DFT results

## bixbyite diindium trioxide, aluminum–carbon complex (AlIn–CO), charge +2, C1 symmetry, local vibrational mode: the 7th highest of 7, in a phonon gap
r²SCAN results
remark: the structure may be metastable in r2SCAN
fractional contribution to the kinetic energy of the mode from one indium atom located 2.85 Å from the defect aluminum: 0.18
fractional contribution to the kinetic energy of the mode from one oxygen atom located 1.77 Å from the defect aluminum: 0.10
kinetic energy distribution (KED) fraction for the Al atom in the defect: 0.10
fraction of the mode's kinetic energy on an O atom 1.78 Å from the defect's Al (larger fraction of 2 such atoms): 0.06
fractional contribution to the kinetic energy of the mode from one oxygen atom located 1.28 Å from the defect carbon: 0.04
proportion of the vibrational mode's kinetic energy carried by an O neighbour 1.78 Å away from the Al of the defect (lesser share of 2 such neighbours): 0.04

## α-Al2O3 [R-3c], interstitial H next to interstitial O, charge -1, C1 symmetry, local vibrational mode: the 2nd highest of 5, a bend or wag of H across its bond to O
r²SCAN results
kinetic energy distribution (KED) fraction for the H atom in the defect: 0.91
fractional contribution to the kinetic energy of the mode from one oxygen atom located 0.99 Å from the defect hydrogen: 0.03
polar angle θ of the displacement relative to c (defect H): 53 degrees

## diamond cubic Si [Fd-3m], interstitial H next to interstitial H, charge 0, nearly D2d symmetry, local vibrational mode: the 2nd highest of 4, mainly a rattling of the whole H2 molecule
r²SCAN results
fraction of the mode's kinetic energy on one of the two H atoms of the defect: 0.53
fraction of the mode's kinetic energy on the other of the two defect H atoms: 0.43
angle between ⟨100⟩ and the displacement of one of the two H atoms in the defect: 20 degrees

## low quartz (silicon(IV) oxide), carbon–lithium complex (C_O–Li_i), charge 0, C1 symmetry, local vibrational mode: the 2nd highest of 2 found about its light atoms, in a phonon gap
r²SCAN results
remark: further local modes may be missing; may lie within the host's longitudinal optical band
kinetic energy distribution (KED) fraction for the C atom in the defect: 0.68
fraction of the mode's kinetic energy on a Si atom 1.82 Å from the defect's C atom: 0.08
fraction of the mode's kinetic energy on a Si atom 1.86 Å from the defect's C atom: 0.08
fraction of the mode's kinetic energy on a Si atom 1.83 Å from the defect's C atom: 0.07
polar angle θ of the displacement relative to c (defect C): 51 degrees

## rutile tin(IV) oxide, carbon substitutional on oxygen (CO), charge +2, C1 symmetry, local vibrational mode: the 3rd highest of 3, mainly a stretch of Sn-C
r²SCAN results
remark: may lie within the host's longitudinal optical band
fractional contribution to the kinetic energy of the mode from one oxygen atom located 1.27 Å from the defect carbon: 0.37
fractional contribution to the kinetic energy of the mode from one oxygen atom located 1.31 Å from the defect carbon: 0.34
kinetic energy distribution (KED) fraction for the C atom in the defect: 0.21
polar angle θ of the displacement relative to c (defect C): 59 degrees

## wurtzite gallium mononitride, arsenic–hydrogen complex (As_N–H_i), charge +1, Cs symmetry, local vibrational mode: the highest of 4, mainly a stretch of N-H
r²SCAN results
kinetic energy distribution (KED) fraction for the H atom in the defect: 0.94
fractional contribution to the kinetic energy of the mode from one nitrogen atom located 1.03 Å from the defect hydrogen: 0.06
polar angle θ of the displacement relative to c (defect H): 46 degrees

## 4H-SiC [P63mc], N on C's site next to interstitial H, 4H polytype, charge 0, Cs symmetry, local vibrational mode: the 4th highest of 4, in a phonon gap
r²SCAN results
kinetic energy distribution (KED) fraction for the N atom in the defect: 0.66
fraction of the mode's kinetic energy on a Si atom 1.84 Å from the defect's N atom: 0.09
fraction of the mode's kinetic energy on a Si atom 1.85 Å from the defect's N atom: 0.07
polar angle θ of the displacement relative to c (defect N): 36 degrees

## monoclinic hafnium(IV) oxide, nitrogen–nitrogen complex (N_i–N_i), charge +2, at a 3-fold site of O, C1 symmetry, local vibrational mode: the 3rd highest of 4
r²SCAN results
fraction of the mode's kinetic energy on one of the two N atoms of the defect: 0.70
fractional contribution to the kinetic energy of the mode from one oxygen atom located 1.35 Å from the defect nitrogen: 0.19
fractional contribution to the kinetic energy of the mode from one oxygen atom located 1.31 Å from the defect nitrogen: 0.09

## beta-trisilicon tetranitride, boron–carbon complex (BSi–CSi), charge 0, C1 symmetry, local vibrational mode: the 4th highest of 5, in a phonon gap
r²SCAN results
remark: may lie within the host's longitudinal optical band
fractional contribution to the kinetic energy of the mode from one nitrogen atom located 1.42 Å from the defect carbon: 0.17
kinetic energy distribution (KED) fraction for the B atom in the defect: 0.13
fractional contribution to the kinetic energy of the mode from one nitrogen atom located 1.44 Å from the defect carbon: 0.08
fractional contribution to the kinetic energy of the mode from one nitrogen atom located 1.56 Å from the defect boron: 0.07
fractional contribution to the kinetic energy of the mode from one nitrogen atom located 1.34 Å from the defect carbon: 0.06
fractional contribution to the kinetic energy of the mode from one nitrogen atom located 1.57 Å from the defect boron: 0.06

## beta-gallium sesquioxide, lithium–hydrogen complex (Li_Ga–H_i), charge -1, at a 4-fold site of Ga, Cs symmetry, local vibrational mode: the highest of 2, mainly a stretch of O-H
r²SCAN results
kinetic energy distribution (KED) fraction for the H atom in the defect: 0.94
fractional contribution to the kinetic energy of the mode from one oxygen atom located 0.97 Å from the defect hydrogen: 0.06

## CuAu-I ordered As2GaIn [No. 115], silicon–hydrogen complex (Si_Ga–H_i), In and Ga in alternate (001) planes (the real alloy is mostly random), charge 0, Cs symmetry, local vibrational mode: the 3rd highest of 5, a bend or wag of H across its bond to Si
r²SCAN results
kinetic energy distribution (KED) fraction for the H atom in the defect: 0.98
polar angle θ of the displacement relative to c (defect H): 38 degrees

## zincite (zinc monoxide), vacancy–hydrogen complex (V_Zn–H_i), charge -1, Cs symmetry, local vibrational mode: the 2nd highest of 5 found about its light atoms, a bend or wag of H across its bond to O
r²SCAN results
remark: further local modes may be missing
kinetic energy distribution (KED) fraction for the H atom in the defect: 0.92
fractional contribution to the kinetic energy of the mode from one oxygen atom located 0.98 Å from the defect hydrogen: 0.07
polar angle θ of the displacement relative to c (defect H): 20 degrees

## monoclinic ZrO2 [P21/c], N on O's site next to interstitial H, charge 0, at a 3-fold site of O, C1 symmetry, local vibrational mode: the 2nd highest of 2, a bend or wag of H across its bond to N
r²SCAN results
kinetic energy distribution (KED) fraction for the H atom in the defect: 0.79
kinetic energy distribution (KED) fraction for the N atom in the defect: 0.15

## indium gallium zinc oxide [No. 10], silicon–silicon complex (SiGa–SiGa), Ga and Zn ordered in rows, charge +2, Ci but nearly C2h symmetry, local vibrational mode: the 5th highest of 8
r²SCAN results
proportion of the vibrational mode's kinetic energy carried by an O neighbour 1.66 Å away from the Si of the defect (greatest share of 4 such neighbours): 0.26
fraction of the mode's kinetic energy on an O atom 1.66 Å from the defect's Si (2nd largest fraction among 4 such atoms): 0.25
fraction of the mode's kinetic energy on the other of the two defect Si atoms: 0.14
fraction of the mode's kinetic energy on one of the two Si atoms of the defect: 0.14
fraction of the mode's kinetic energy on an O atom 1.66 Å from the defect's Si (3rd largest fraction among 4 such atoms): 0.06
E_kin(atom)/E_kin(mode) for O at 1.66 Å from the defect Si (rank 4 of 4 such atoms, largest share first): 0.05

## 2H-aluminium nitride, hafnium–nitrogen complex (Hf_Al–N_i), charge -2, Cs symmetry, local vibrational mode: the highest of 3
r²SCAN results
normalised kinetic energy distribution (KED) weight in the mode for a neighbouring N atom 2.28 Å away from the defect's N: 0.75
fractional contribution to the mode kinetic energy from an Al atom in the neighbourhood of the defect: 0.12
kinetic energy distribution (KED) fraction for the N atom in the defect: 0.10

## tetragonal germanium(IV) oxide, hydrogen interstitial (H_i), charge +1, Cs symmetry, local vibrational mode: the highest of 4, mainly a stretch of O-H
r²SCAN results
kinetic energy distribution (KED) fraction for the H atom in the defect: 0.94
fractional contribution to the kinetic energy of the mode from one oxygen atom located 0.99 Å from the defect hydrogen: 0.06
polar angle θ of the displacement relative to c (defect H): 90 degrees